| crystal | case | method | remark | thermodynamically stable charge state for all Fermi levels in the In₀.₅Ga₀.₅As gap [e] |
|---|---|---|---|---|
| As_Ga near the Al₂O₃/In₀.₅Ga₀.₅As(110) interface | 0.9 Å deep in In₀.₅Ga₀.₅As, measured from interface 2 (lower (110) face of In₀.₅Ga₀.₅As against Al₂O₃), 3 As + 1 O neighbours | HSE06 | one site in one model; shallow levels aren't counted | 0.00 |